We ran DFT-PBEsol on NiPt2RuSi4 [Pm, No. 6] and found that its density of electronic states g(E) within roughly 0.2 eV on either side of the Fermi level is 0.368 states/eV per atom.
When Ag2Cu3InSn2 [Pm] (at 4.5 GPa) is calculated with DFT-PBE, the density of electronic states g(E) within roughly 0.2 eV on either side of the Fermi level is 0.348 states/eV per atom.
When Au3Fe2Ni3 [Pmmm, No. 47] is calculated with DFT-r2SCAN, the density of electronic states g(E) within roughly 0.2 eV on either side of the Fermi level is 0.873 states/eV per atom, the electron spin polarization in an energy window around EF is -70.27 % and the maximum atom-resolved spin moment is 3.291 μB.
When Ge5PbSi4 [R3m, No. 160] is calculated with DFT-PBEsol, the density of electronic states g(E) within roughly 0.2 eV on either side of the Fermi level is 0.130 states/eV per atom.
We ran PW91 on Co3NiGeSi3 [R3] (on the lattice of Co3PtGeSi3) and found that its density of electronic states g(E) within roughly 0.2 eV on either side of the Fermi level is 0.443 states/eV per atom.
When B2HfTa [P4/mmm, No. 123] is calculated with rev-vdW-DF2, the density of electronic states g(E) within roughly 0.2 eV on either side of the Fermi level is 0.319 states/eV per atom and the mean carrier speed at the Fermi energy is 7.706 10⁵ m/s.
We ran SCAN on RuNi [R-3m] (-0.8% biaxial strain in the (0001) plane) and found that its density of electronic states g(E) within roughly 0.2 eV on either side of the Fermi level is 1.051 states/eV per atom and its mean carrier speed at the Fermi energy is 4.407 10⁵ m/s.
We ran DFT (LDA) on IrCoAl2 [Fm-3m] and found that its density of electronic states g(E) within roughly 0.2 eV on either side of the Fermi level is 0.397 states/eV per atom and its mean carrier speed at the Fermi energy is 3.643 10⁵ m/s.
When Hf4CN3 [Cmmm] (on the lattice of Ti4CN3) is calculated with revTPSS, the density of electronic states g(E) within roughly 0.2 eV on either side of the Fermi level is 0.209 states/eV per atom.
We ran MS2 on Co6TaV [P-6m2, No. 187] and found that its density of electronic states g(E) within roughly 0.2 eV on either side of the Fermi level is 0.702 states/eV per atom.
When IrPdSi4 [R-3m, No. 166] (at 2 gigapascals) is calculated with DFT-r2SCAN, the density of electronic states g(E) within roughly 0.2 eV on either side of the Fermi level is 0.184 states/eV per atom.
When Al3Co4Fe [P4/mmm, No. 123] is calculated with DFT (LDA), the density of electronic states g(E) within roughly 0.2 eV on either side of the Fermi level is 0.426 states/eV per atom, the electron spin polarization in an energy window around EF is 42.24 % and the maximum atom-resolved spin moment is 2.824 μB.